First-principles data

| compound | symmetry | case | method | energy of cleavage [J/m^2] |
|---|---|---|---|---|
| ZrNCl | R-3m | sheet, 1 layer | PET-MAD-S 1.6+D3(BJ) (machine-learned potential) | 0.3 |